Calculated properties

| compound | symmetry | case | theory | result |
|---|---|---|---|---|
| Ir3Nb(0001) surface | P6_3/mmc | slab: large | BEEF-vdW, on RPBE's structures | BEEF-vdW oxygen adsorption energy E_ads -0.45 eV; BEEF-vdW adsorption energy of CO -2.05 eV; BEEF-vdW adsorption energy difference E_ads(O) − E_ads(CO) 1.60 eV |
| Al4Co3(0001) surface | R-3m | - | BEEF-vdW, on RPBE's structures | BEEF-vdW oxygen adsorption energy E_ads -0.76 eV; BEEF-vdW nitrogen adsorption energy E_ads -0.17 eV; difference in adsorption energies ΔE_ads(N) − ΔE_ads(O) at the BEEF-vdW level 0.59 eV |
| CTa(10-10) surface | P6_3/mmc | slab: large | BEEF-vdW, on RPBE's structures | BEEF-vdW oxygen adsorption energy E_ads -1.97 eV |
| Ag4MgNi3O8(10-11) surface | R-3m | slab: large | BEEF-vdW, on RPBE's structures | BEEF-vdW oxygen adsorption energy E_ads 2.82 eV; BEEF-vdW adsorption energy of OOH 3.61 eV; BEEF-vdW adsorption energy difference E_ads(O) − E_ads(OOH) -0.79 eV |
| CoNi2(0001) surface | P-3m1 | slab: large | BEEF-vdW, on RPBE's structures | BEEF-vdW oxygen adsorption energy E_ads 0.36 eV |
| Mo8Nb12Pd7S32Sc2Se8(0001) surface | R3m | - | BEEF-vdW, on RPBE's structures | BEEF-vdW oxygen adsorption energy E_ads 2.67 eV; BEEF-vdW adsorption energy of OOH 4.82 eV; BEEF-vdW adsorption energy difference E_ads(O) − E_ads(OOH) -2.15 eV |
| GeSc2Te(10-14) surface | R-3m | slab: large | BEEF-vdW, on RPBE's structures | BEEF-vdW oxygen adsorption energy E_ads -1.09 eV |
| alpha-MnAs | P63/mmc | (10-10) surface, slab: large | BEEF-vdW, on RPBE's structures | BEEF-vdW oxygen adsorption energy E_ads 0.07 eV |
| RhIrCu2 | P4mm | (001) surface, slab: large | BEEF-vdW, on RPBE's structures | BEEF-vdW oxygen adsorption energy E_ads 0.90 eV; BEEF-vdW adsorption energy of CO -0.94 eV; BEEF-vdW adsorption energy difference E_ads(O) − E_ads(CO) 1.84 eV |
| Ir3Mn(0001) surface | P6_3/mmc | - | BEEF-vdW, on RPBE's structures | BEEF-vdW oxygen adsorption energy E_ads 0.10 eV; BEEF-vdW adsorption energy of CO -2.00 eV; BEEF-vdW adsorption energy difference E_ads(O) − E_ads(CO) 2.10 eV |
| CuPd2(0001) surface | P-3m1 | slab: large | BEEF-vdW, on RPBE's structures | BEEF-vdW oxygen adsorption energy E_ads 1.60 eV; BEEF-vdW adsorption energy of OH 0.93 eV; BEEF-vdW adsorption energy difference E_ads(O) − E_ads(OH) 0.67 eV |
| Pd2Cu12AgAu9 | P4mm | (001) surface, slab: large | BEEF-vdW, on RPBE's structures | BEEF-vdW oxygen adsorption energy E_ads 2.47 eV; BEEF-vdW adsorption energy of OOH 3.98 eV; BEEF-vdW adsorption energy difference E_ads(O) − E_ads(OOH) -1.51 eV |
| 1T-Se2V(0001) surface | - | slab: large | BEEF-vdW, on RPBE's structures | BEEF-vdW oxygen adsorption energy E_ads 1.35 eV; BEEF-vdW adsorption energy of OOH 4.25 eV; BEEF-vdW adsorption energy difference E_ads(O) − E_ads(OOH) -2.90 eV |